First-principles data

| Compound | Symmetry | System | Functional | Remark | Result |
|---|---|---|---|---|---|
| monoclinic HfO<sub>2</sub> | - | S<sub>O</sub>–Ti<sub>Hf</sub>, lowest-energy structure taken separately for each charge | r²SCAN | not checked against measurements | defect relaxation volume for q = 0 11.7 Å³; strain derivative of the formation energy in charge state 0 under tensile biaxial strain in the (001) plane -61 meV/%; formation energy change per unit tensile strain under [100] uniaxial stress, defect charge 0 -36 meV/% |
| zinc-blende GaAs | F-43m | Cu on Ga's site next to Si on As's site, in its lowest form at each charge | DD-r2SCAN | the pair may not be bound | relaxation volume for q = -3, E<sub>F</sub> at the VBM -1.7 Å³; relaxation volume for q = -3, E<sub>F</sub> at the CBM -56.4 Å³; rate of change of the formation energy with equibiaxial tensile strain in (001), charge -3, Fermi level at the top of the valence band 9 meV/%; dE_f/dε for uniaxial stress ∥ [110] (ε > 0 in tension, q = -3, E<sub>F</sub> = E<sub>VBM</sub>, min. over orientations) 4 meV/%; maximum strain derivative of the defect formation energy over orientations, uniaxial tension along [110], charge state -3, Fermi level at the VBM 5 meV/% |
| m-ZrO<sub>2</sub> | - | Nb<sub>Zr</sub>–Sr<sub>Zr</sub>, lowest-energy structure taken separately for each charge | r²SCAN | not checked against measurements | relaxation volume for q = -2, E<sub>F</sub> at the VBM 11.5 Å³; relaxation volume for q = -2, E<sub>F</sub> at the CBM 11.3 Å³ |
| Si | - | Pt<sub>Si</sub>–O<sub>i</sub>, lowest-energy structure taken separately for each charge | HSE | - | relaxation volume for q = -1, E<sub>F</sub> at the VBM 10.2 Å³; relaxation volume for q = -1, E<sub>F</sub> at the CBM 13.0 Å³; lowest (most negative or least positive) strain derivative of the formation energy among defect orientations, (001) biaxial tension, charge state -1, Fermi level at the valence band maximum -127 meV/%; upper bound over defect orientations of the formation energy change per unit tensile biaxial strain in the (001) plane, charge -1, Fermi level at VBM 18 meV/%; dE_f/dε for uniaxial stress ∥ [110] (ε > 0 in tension, q = -1, E<sub>F</sub> = E<sub>VBM</sub>, min. over orientations) -139 meV/%; maximum strain derivative of the defect formation energy over orientations, uniaxial tension along [110], charge state -1, Fermi level at the VBM 22 meV/% |